First-principles data

crystal; case; method; remark; average M–NH bond length for surface NH coordinated to 3 cations [Å]; mean QTAIM charge of surface NH with 3 nearest-neighbour cations [e]; mean cation–O bond length for 3-coordinate O at the surface [Å]; avg. Bader charge of surface O (CN = 3) [e]; mean cation–O bond length for 4-coordinate O at the surface [Å]; avg. Bader charge of surface O (CN = 4) [e]
free-standing (111) slab of cubic (Fm-3m) ZrO₂ with 5 cation layers; 45 Å² surface cell, 2 O swapped for NH on each of the top and bottom faces; r2SCAN+rVV10; "not checked against measurements; the film left that phase as it relaxed, and what it became depends on the search"; 2.33; -1.24; 2.19; -1.35; 2.21; -1.35